Computed values

[PBE0-D3(BJ)//ωB97X-D3(BJ)] gas-phase DEA channel HOCH2CH2OH + e⁻ → CH2CH2OH + OH⁻, parent molecule: ethylene glycol (remark: not checked against measurements): thermodynamic energy threshold E_thr at 0 K = 2.34 eV
[PBE0-D3(BJ)//ωB97X-D3(BJ)] Cl-loss channel forming WBr2⁻ in DEA to gaseous WClBr2 (remark: not checked against measurements; a ground state's spin is unsure): thermodynamic energy threshold E_thr at 0 K = 2.37 eV
[B2GP-PLYP-D3(BJ)//ωB97X-D3(BJ)] the gas-phase ion-pair formation e⁻ + WOCl4(SMe2) → WOCl4⁻ + Me2S⁺ + e⁻ (remark: not checked against measurements): thermodynamic energy threshold E_thr at 0 K = 5.89 eV
[r2SCAN-D4//ωB97X-D3(BJ)] the gas-phase ion-pair formation e⁻ + Mg(OMe) → Mg⁺ + OCH3⁻ + e⁻ (remark: not checked against measurements): thermodynamic energy threshold E_thr at 0 K = 8.56 eV